amorphous-phase SiO2, θ(F) = 4.1 nm⁻², ligand transfer F* + HI → I* + HF, which hands I to a top Si atom (originally bonded to 3 O and 1 F), 1.45 nm² cell by transition-state theory on rev-vdW-DF2//r2SCAN+rVV10 (remark: r2SCAN+rVV10 missed its lab check on barriers; one patch of a glass that a learned potential made; the surface is metastable, as it has a lower form) → log10 of the rate in s⁻¹ at which a free site reacts over the barrier with the gas at 1 Torr, 150 °C -17.4, log10 of the rate in s⁻¹ at which a free site reacts over the barrier with the gas at 1 Torr, 250 °C -13.6, log10 of the rate in s⁻¹ at which a free site reacts over the barrier with the gas at 1 Torr, 350 °C -11.0, log10(k/s⁻¹) from the adsorbed state at 150 °C -9.8, log10(k/s⁻¹) from the adsorbed state at 250 °C -5.7, log10(k/s⁻¹) from the adsorbed state at 350 °C -2.9
Ge(110) with every top Ge atom bearing a single F, etch step (*Ge)GeF3 + Br(g) → *Ge• + GeBrF3(g) (Br• breaking the last Ge-Ge back bond; once the site has reacted with 2 F2), 1.36 nm² cell by transition-state theory on HSE06-D3(BJ)//r2SCAN+rVV10 (remark: this method missed its lab check on barriers; semilocal DFT tends to lower or remove radicals' barriers; without the halogen atom's spin-orbit coupling) → log10 of the rate in s⁻¹ at which a free site reacts over the barrier with the gas at 1 Torr, 25 °C 0.1, log10 of the rate in s⁻¹ at which a free site reacts over the barrier with the gas at 1 Torr, 250 °C 1.8, log10 of the rate in s⁻¹ at which a free site reacts over the barrier with the gas at 1 Torr, 600 °C 2.7